Simulation summary

| formula | space group | case | theory | remark | isotropic hyperfine coupling constant of ¹⁷⁷Hf [MHz] | dipolar ¹⁷⁷Hf hyperfine coupling constant T (A∥ = a_iso + 2T) [MHz] |
|---|---|---|---|---|---|---|
| monoclinic HfO2 | P21/c | F on O's site next to S on O's site, charge 0, spin 1/2, on the O site with 3 Hf at a mean 2.08 Å and the O site with 3 Hf at a mean 2.08 Å, about C1 symmetry, nucleus: Hf with 5 O at 2.12 to 2.20 Å, 1 F at 2.30 Å and 1 S at 2.40 Å, with the most spin | DD-PBE0 on HSE06 geometries | hardly checked against measurements for such a metal; this charge is never the stable one; the orbital term is left out, and may be large; the isotropic part lacks core polarization | -34.2 | -6.84 |
| HfZrO4 | Pc | N on O's site next to Ta on Hf's site, polar orthorhombic phase, Hf and Zr in alternate (001) planes, charge +1, spin 1/2, on the O site with 2 Hf and 1 Zr at a mean 2.11 Å, about C1 symmetry, nucleus: Hf with 6 O at 2.03 to 2.24 Å and 1 N at 2.25 Å, 2.25 Å from the atom with the most spin | PBEsol on HSE06 geometries | hardly checked against measurements for such a metal; this charge is never the stable one; the isotropic part lacks core polarization | -13.2 | -0.43 |